- α-Al2O3 (space group R-3c), N on O's site, net spin 1 μB at charge 0 and 0 μB at charge -1: HSE (remark: such values missed their lab check) emission width at 0 K (electron capture at charge 0) 0.80 eV, emission width at 0 K (hole capture at charge -1) 0.78 eV
- 4H-SiC (space group P63mc, no. 186), H–O complex (H_i–O_i), spin-polarized, total moment 1 μB at charge state 0 and 0 μB at charge state -1, not the lowest-energy structure but a metastable one at charge state 0: HISS (remark: one charge is never the lowest (negative U); such values missed their lab check) emission width at 0 K (electron capture at charge 0) 0.71 eV
- wurtzite GaN, Cd–vacancy complex (Cd_Ga–Va_Ga), spin magnetic moments of 3 and 2 μB in charge states -1 and -2, respectively: r²SCAN (remark: the spin is unsure; the pair isn't bound at some charges; such values missed their lab check) emission width at 0 K (electron capture at charge -1) 0.31 eV, emission width at 0 K (hole capture at charge -2) 0.33 eV
- monoclinic ZrO2 (space group P21/c), As on O's site, on the O site with 4 Zr neighbours at a mean 2.21 Å, net spin 0 μB at charge +3 and 1 μB at charge +2, in a metastable form at charge +2: HSE (remark: it has rearranged away from the named sites; one charge is never the lowest (negative U); the host also self-traps holes; such values missed their lab check) emission width at 0 K (hole capture at charge +2) 0.53 eV
- anatase (TiO2), Sc substitutional on Ti, spin magnetic moments of 1 and 0 μB in charge states 0 and -1, respectively: HISS (remark: the same atoms are lower as another defect; such values missed their lab check) emission width at 0 K (electron capture at charge 0) 0.65 eV
- diamond cubic Si, In–Te complex (In_Si–Te_Si), spin magnetic moments of 0 and 1 μB in charge states +1 and 0, respectively: HSE (remark: depends on the cell's size; such values missed their lab check) emission width at 0 K (hole capture at charge 0) 0.06 eV
- HfO2 (space group Pca21, no. 29), O self-interstitial, spin magnetic moments of 1 and 0 μB in charge states +1 and 0, respectively: DD-r2SCAN (remark: one charge is never the lowest (negative U); such values missed their lab check) emission width at 0 K (electron capture at charge +1) 0.57 eV
- ZB InP, Nb substitutional on In, spin magnetic moments of 0 and 1 μB in charge states +2 and +1, respectively: r²SCAN (remark: such values missed their lab check) emission width at 0 K (electron capture at charge +2) 0.14 eV
- β-Si3N4 (space group P63/m), Ti on Si's site next to a vacancy of N, on the N site with 3 Si neighbours at a mean 1.73 Å, net spin 1 μB at charge 0 and 0 μB at charge -1: HISS (remark: a lower electronic state was found; such values missed their lab check) emission width at 0 K (electron capture at charge 0) 0.60 eV, emission width at 0 K (hole capture at charge -1) 0.56 eV
- quartz (SiO2) (space group P3221, no. 154), Tc substitutional on Si, spin magnetic moments of 3 and 4 μB in charge states 0 and -1, respectively: DD-r2SCAN (remark: such values missed their lab check) emission width at 0 K (electron capture at charge 0) 0.57 eV, emission width at 0 K (hole capture at charge -1) 0.63 eV
- 2H-AlN, Zn–vacancy complex (Zn_Al–Va_Al), spin magnetic moments of 2 and 3 μB in charge states 0 and -1, respectively: r²SCAN (remark: the spin is unsure; may be a broken-symmetry spin state; such values missed their lab check) emission width at 0 K (electron capture at charge 0) 0.43 eV
- α-quartz GeO2 (space group P3121, no. 152), N substitutional on O, spin-polarized, total moment 1 μB at charge state +2 and 2 μB at charge state +1, not the lowest-energy structure but a metastable one at charge state +1: DD-r2SCAN (remark: it has rearranged away from the named sites; the same atoms are lower as another defect; such values missed their lab check) emission width at 0 K (electron capture at charge +2) 0.50 eV, emission width at 0 K (hole capture at charge +1) 0.46 eV